DFT results

Calculations on Cc Cu2SnS3(010) covered by I4/mmm Na3PaF8(110) with r2SCAN+rVV10 yield an ideal work of separation of 0.49 J m-2, a minimum interfacial distance of 2.03 Å and an interface dipole Δ of -0.91 eV.
With r2SCAN+rVV10, we obtain for Pca21 ZrO2(100) on R-3c RhF3(01-12) an ideal work of separation of 2.35 J m-2, a minimum interfacial distance of 2.00 Å and an interface dipole Δ of -0.89 eV.
Experimentally, Cu on MgO has a work of adhesion of 1.92 J/m² ((100) face, 298 K, solid 7 ML Cu film, roughness factor taken as 1.14, adsorption calorimetry). With r2SCAN+rVV10, we obtain for the Cu(111)/rock salt-structured MgO(110) interface (remark: this method failed a lab check: a work of adhesion's change between two substrates) an ideal work of separation of 1.76 J m-2, an interfacial work of adhesion (bounded above by 2γ of the metal) of 1.76 J m-2 and a contact angle (CA) of 93 deg.
Calculations on Cmcm Zr3AlN(010) covered by P6422 TaSi2(10-10) with r2SCAN+rVV10 yield an ideal work of separation of 4.11 J m-2, a minimum interfacial distance of 2.61 Å and a contact potential of 0.59 eV.
Calculations on P63/mmc Ti3Al(0001) covered by Im-3m Mo(111) with r2SCAN+rVV10 yield an ideal work of separation of 4.40 J m-2, a minimum interfacial distance of 2.43 Å and a contact potential of -0.36 eV.
With r2SCAN+rVV10, we obtain for Pm-3n Cr3Si(110) covered by Cmcm SrSn(111) an ideal work of separation of 2.52 J m-2, a minimum interfacial distance of 2.64 Å and a contact potential of -0.78 eV.
Calculations on Cm ScAl3N4(010) [wurtzite (11-20)] covered by Pca21 HfO2(210) with r2SCAN+rVV10 yield an ideal work of separation of 2.05 J m-2, a minimum interfacial distance of 1.81 Å and an interface dipole Δ of 0.15 eV.
Calculations on bilayer YTe3 with r2SCAN+rVV10 (remark: this method failed a lab check: work of separation) yield a W_sep of 0.375 J m-2.
Calculations on Pm-3m ThTe(100) on Pm-3m BaZrO3(100) with r2SCAN+rVV10 (remark: this method failed a lab check: work of separation) yield an ideal work of separation of 1.76 J m-2.
Calculations on P63/mmc YCuO2(10-10) covered by Pm-3m TmMg(110) with r2SCAN+rVV10 (remark: this method failed a lab check: work of separation) yield an ideal work of separation of 1.99 J m-2.
With r2SCAN+rVV10, we obtain for I-42m Ag2BaGeS4(001) covered by P4/nmm ThOTe(001) an ideal work of separation of 0.28 J m-2, a minimum interfacial distance of 3.13 Å and an interface dipole Δ of -0.15 eV.
Calculations on Fm-3m K2SnCl6(100) covered by I4/mmm Ca2ZnN2(001) with r2SCAN+rVV10 yield an ideal work of separation of 0.57 J m-2, a minimum interfacial distance of 2.71 Å and an interface dipole Δ of -1.59 eV.
With r2SCAN+rVV10, we obtain for Fm-3m BaO(100) covered by Pnma SrNbO3(010) (remark: this method failed a lab check: work of separation) an ideal work of separation of 2.83 J m-2.
Calculations on F-43m GaP(110) covered by Pm-3m Pd3Sn(110) with r2SCAN+rVV10 (remark: this method failed a lab check: work of separation) yield an ideal work of separation of 2.29 J m-2.
With r2SCAN+rVV10, we obtain for R-3m RbDyS2(0001) on R-3c Al2O3(0001) an ideal work of separation of 0.48 J m-2, a minimum interfacial distance of 2.48 Å and an interface dipole Δ of -2.74 eV.
With r2SCAN+rVV10, we obtain for the Pd(111)/TiSi2(111) (C54 type) interface (remark: this method failed its lab check) an ideal work of separation of 4.06 J m-2, an interfacial work of adhesion (bounded above by 2γ of the metal) of 3.78 J m-2 and a contact angle (CA) of 0 deg.
With r2SCAN+rVV10, we obtain for I-42m Ag2BaGeS4(001) covered by Pm-3n V3Sn(100) (remark: this method failed a lab check: work of separation) an ideal work of separation of 1.98 J m-2.
With r2SCAN+rVV10, we obtain for I-42d CuAlSe2(101) covered by I41/a SrWO4(112) an ideal work of separation of 0.74 J m-2, a minimum interfacial distance of 1.78 Å and an interface dipole Δ of -1.07 eV.
With r2SCAN+rVV10, we obtain for P-31m Ta2N(10-10) on Immm Na2PtO2(011) (remark: this method failed a lab check: work of separation) an ideal work of separation of 2.11 J m-2.
With r2SCAN+rVV10, we obtain for the Zn(0001)/antifluorite-structured Li2O(110) interface (remark: this method failed a lab check: a work of adhesion's change between two substrates) an ideal work of separation of 0.87 J m-2, an interfacial work of adhesion (bounded above by 2γ of the metal) of 0.87 J m-2 and a contact angle (CA) of 59 deg.
With r2SCAN+rVV10, we obtain for the Sc(0001)/B-terminated aluminium diboride-structured ZrB2(0001) interface an ideal work of separation of 7.58 J m-2, an interfacial work of adhesion (bounded above by 2γ of the metal) of 3.00 J m-2, a contact angle (CA) of 0 deg and an equilibrium interface separation d_eq of 1.69 Å.
With r2SCAN+rVV10, we obtain for P-3m1 La2O2S(01-11) covered by Fm-3m BaO(100) an ideal work of separation of 0.80 J m-2, a minimum interfacial distance of 2.50 Å and an interface dipole Δ of -1.56 eV.
With r2SCAN+rVV10, we obtain for F-43m AlSb(111)B on R-3 MgTiO3(0001) an ideal work of separation of 1.50 J m-2, a minimum interfacial distance of 1.81 Å and an interface dipole Δ of 2.42 eV.
With r2SCAN+rVV10, we obtain for R-3 CaPdF6(01-12) covered by P4/mmm PdHg(101) (remark: this method failed a lab check: work of separation) an ideal work of separation of 1.10 J m-2.
With r2SCAN+rVV10, we obtain for Pnna GeAsSe(001) on Fm-3m NaH(100) an ideal work of separation of 0.20 J m-2, a minimum interfacial distance of 3.09 Å and an interface dipole Δ of 0.14 eV.
Calculations on Pmc21 ScAlN2(010) [wurtzite (10-10)] on P-3m1 La2O3(0001) with r2SCAN+rVV10 yield an ideal work of separation of 1.63 J m-2, a minimum interfacial distance of 2.02 Å and an interface dipole Δ of -0.20 eV.
Calculations on Cmcm TlI(010) covered by Fm-3m TiC(100) with r2SCAN+rVV10 (remark: this method failed a lab check: work of separation) yield an ideal work of separation of 0.47 J m-2.
Calculations on Fm-3m YB12(111) covered by P63/mmc ZrNi3(0001) with r2SCAN+rVV10 yield an ideal work of separation of 5.66 J m-2, a minimum interfacial distance of 2.09 Å and a contact potential of -1.46 eV.
Calculations on the Pb(111)/tungsten carbide-structured MoC(10−10) interface with r2SCAN+rVV10 yield an ideal work of separation of 1.67 J m-2, an interfacial work of adhesion (bounded above by 2γ of the metal) of 0.93 J m-2, a contact angle (CA) of 0 deg and an equilibrium interface separation d_eq of 2.27 Å.
With r2SCAN+rVV10, we obtain for I4/mmm Ca4Sb2O(001) covered by Pnma GeSe(100) an ideal work of separation of 0.68 J m-2, a minimum interfacial distance of 2.90 Å and an interface dipole Δ of 0.58 eV.
With r2SCAN+rVV10, we obtain for Fm-3m NbC(100) on Fm-3m HfB12(100) an ideal work of separation of 2.96 J m-2, a minimum interfacial distance of 1.51 Å and a contact potential of -0.96 eV.
With r2SCAN+rVV10, we obtain for Pm-3n Nb3Au(100) covered by Pm-3m PrMg(100) an ideal work of separation of 2.71 J m-2, a minimum interfacial distance of 2.93 Å and a contact potential of -1.96 eV.